Within ωB97M-V//r²SCAN+rVV10, the reaction Hf(hfac)* + 3 F* → Hf vacancy + HfF3(hfac)(g) at a top Hf atom (originally bonded to already come out onto the surface, 6.3 Å from its site, and has 6 F) on fluorinated ($\bar{1}$11) facet of m-HfO$_2$ carrying 18.3 F per square nanometre (surface: rebuilt, cell area: 1.31 nm²) (remark: not checked against measurements; the surface has many rebuilt forms, and lower ones may exist; the surface is metastable, as it has a lower form) is found to have a desorption energy of the etch product of 3.31 eV.
Within ωB97M-V//r²SCAN+rVV10, the reaction ZrBr4* → Zr vacancy + ZrBr4(g) at a top Zr atom (originally bonded to 6 F) on β-ZrF4(100) (1.54 nm² cell) (remark: not checked against measurements; a state may be metastable) is found to have a desorption energy of the etch product of 2.09 eV.